Calculated properties

Formula & System & Method & Wiberg bond order from Hf to the ligand's phenolic O & Wiberg bond order from Hf to the ligand's carboxyl O & Lowest Wiberg bond order from Hf to hydroxide & Highest Wiberg bond order from Hf to hydroxide & Lowest Wiberg bond order from Hf to water & Highest Wiberg bond order from Hf to water \\
\hline
[Hf(C7H4O3)(OH)2(H2O)3](aq) & distorted capped trigonal prismatic, singlet, ligand bound by 1 carboxyl O and 1 phenolic O; ligand, in any protonation state: salicylate & ωB97M-V/SMD//B3LYP-D4 with no outer waters & 0.59 & 0.55 & 0.73 & 0.82 & 0.29 & 0.32 \\